With r²SCAN+SOC, we obtain for Ca_Ba in Ba2LaPd4Sn3 (space group C222) (1 out of 6) a DOS within ~0.4 eV of EF of 0.558 states/eV per atom.
With r²SCAN, we obtain for Sc8As3Se4 (space group C2/m) a DOS within ~0.4 eV of EF of 0.469 states/eV per atom.
With HSE, we obtain for La8SnBi4Te3 (space group R-3m) a DOS within ~0.4 eV of EF of 0.267 states/eV per atom.
Calculations on a neutral vanadium-on-Hf antisite defect in HfV3Ga2N2 (space group P3m1) (supercell of 32 atoms) with rVV10 yield a DOS within ~0.4 eV of EF of 0.721 states/eV per atom.